DFT results

Compound & Theory & Minimum adsorbate–surface N–Ru distance [Å] & Minimum adsorbate–surface C–Ru distance [Å] & Minimum adsorbate–surface Si–Ru distance [Å] & Longest intra-adsorbate C-N bond length [Å] & C–C bond distance in the adsorbate [Å] & N–Si bond distance in the adsorbate [Å] \\
\hline
SiHN(C(CH3)(NCH3))(CH3) adsorbed on Ru(0001) & rev-vdW-DF2 & 2.15 & 2.16 & 2.35 & 1.48 & 1.51 & 1.86 \\